Calculated properties

At the r²SCAN on r²SCAN+rVV10 geometries level, a free-standing (111) film of 5 cation layers cut from monoclinic (P21/c) HfO2 (with 1 × (O replaced by 2 F) on each face per 49 Å² cell) (remark: not checked against measurements) shows a specific surface energy (mean of both faces, relative to the crystal and free HF and H2O at 0 K) of 0.68 J/m^2, a formation energy relative to bulk monoclinic P21/c and gas-phase HF and H2O at 0 K of 205.7 meV per cation, an E(products) − E(reactants) per O replaced by 2 F when the clean slab reacts with HF and liberates H2O of -2.454 eV and a magnitude of the vacuum-level offset between the two faces of 0.00 eV.
According to one-shot HSE06 on r²SCAN+rVV10 orbitals and geometries, an isolated slab of 3 cation layers cleaved from bulk α-Ga2O3 (corundum, R-3c) along the (11-20) plane (hkl relative to a 5.0 Å × 5.0 Å × 13.4 Å cell, unpassivated) (remark: not checked against measurements; it may have no barrier to the lower form; only metastable) has a specific surface energy (mean of both faces) of 1.50 J/m^2 and an energy relative to the bulk β (C2/m) phase of 677.6 meV per cation.
According to r²SCAN+rVV10, a free-standing (100) film of 4 cation layers cut from rock salt (Fm-3m) MgO (bare) (remark: not checked against measurements) has a specific surface energy (mean of both faces) of 1.28 J/m^2, an energy relative to the bulk rock salt (Fm-3m) phase of 349.8 meV per cation and a magnitude of the vacuum-level offset between the two faces of 0.00 eV.
According to r²SCAN+rVV10, a free-standing (0001) film of 4 cation layers cut from hexagonal (P-3m1) La2O3 (indexed on a 3.9 × 3.9 × 6.1 Å cell, bare) (remark: not checked against measurements) has a specific surface energy (mean of both faces) of 0.97 J/m^2, an energy relative to the bulk hexagonal (P-3m1) phase of 405.8 meV per cation and a magnitude of the vacuum-level offset between the two faces of 0.00 eV.
At the LDA on rescaled PBEsol geometries level, the (113) surface of CoSi2 (fluorite structure, unreconstructed, terrace ending in a whole Si-Co-Si layer, vicinal to (111), lowest-energy edge termination in PBEsol at midway chemical potentials, whose least coordinated atom is Si with 5 neighbours, with 1 more Si atom per period than the crystal and its terraces would have) (remark: not checked against measurements) shows a specific surface energy (chemical potentials midway between the pure elements' limits) of 2.23 J/m^2.
At the optB88-vdW//rev-vdW-DF2 level, an orthorhombic Si1 Ti1(110) slab (Pnma, #62) (outer planes as cut: Si/Ti/Ti/Si at depths of 0.0/0.4/0.9/1.3 Å, axes: 6.5 × 3.6 × 5.0 Å) (remark: not checked against measurements) shows a specific surface energy of 1.94 J/m^2.
At the r²SCAN+rVV10//rev-vdW-DF2 level, a cubic Al2 Pt1(100) slab (Fm-3m, #225) (outer planes as cut: Al2/Pt/Al2/Pt at depths of 0.0/1.5/3.0/4.4 Å) (remark: not checked against measurements) shows a specific surface energy (at mid-range chemical potentials) of 1.76 J/m^2.
According to r²SCAN on r²SCAN+rVV10 geometries, a free-standing (101) film of 4 cation layers cut from polar orthorhombic (Pca21) ZrO2 (polar axis c, with 3 H2O taken up on each face and 1 × (H⁺ taken off on the positive face and H⁺ added on the negative face) per 37 Å² cell) (remark: not checked against measurements) has a specific surface energy (mean of both faces, relative to the crystal and free H2O at 0 K) of -0.15 J/m^2, a formation energy relative to monoclinic P21/c bulk and gas-phase H2O at 0 K of -38.6 meV per cation, a polymorph energy of the bulk from which the slab was cut, measured from the monoclinic (P21/c) bulk of 50.0 meV per cation and a reaction energy ΔE_rxn for H2O uptake (per cell, bare-film reference, negative if downhill) of -8.769 eV.